thermal ALD of Ru on Ru(10$\bar{1}$5) using Ru(acac)3 and O$_{2}$, doses: 10 Pa for 2 s then 100 Pa for 10 s, with 5 s purges, acac: acetylacetonate / a mean-field microkinetic model on optB88-vdW//rev-vdW-DF2 (worse than guessing on published processes) (remark: this model missed its lab check; every site acts as a step edge in the model; the precursor already loosens a ligand as it lands; the model has no sink for the precursor's carbon, so any that stays limits growth; saturation is unsure, as dense layers rebuild the surface) / ALD window lower temperature limit, 50–400 °C scan 225 °C
thermal ALD growth of Ir on the Ir(211) substrate with consecutive O$_{3}$ and H$_{2}$ exposures after each Ir(cod)(MeCp) dose, doses: 10 Pa for 2 s then 100 Pa for 10 s then 100 Pa for 10 s, with 5 s purges, cod: 1,5-cyclooctadiene / a mean-field microkinetic model on rev-vdW-DF2 (worse than guessing on published processes) (remark: this model missed its lab check; every site acts as a step edge in the model; the precursor already loosens a ligand as it lands; the model has no sink for the precursor's carbon, so any that stays limits growth; rests on which adsorbates are assumed to crowd each other; the precursor may go on decomposing, so the real window may end far lower; the film may be impure; by-products leave only because the model's crowding weakens their binding) / ALD window lower temperature limit, 50–400 °C scan 125 °C